Simulation summary

[DFT (PBEsol)] α-Zr₂N₂S, -1% biaxial strain in the (0001) plane: m_e* = 0.41 m_0
[DFT-LDA] rock-salt BaTe (Fm-3m), -2% biaxial strain in the (110) plane (remark: doubtful): m_e* = 0.33 m_0
[DFT (PBEsol)] BAl₂P₂As (I4̄m2, tetragonal): m_e* = 0.31 m_0
[LDA+SOC] ordered Ga₀.₅Al₀.₅P (P4̄m2, tetragonal), -1% biaxial strain in the (001) plane: m_e* = 0.42 m_0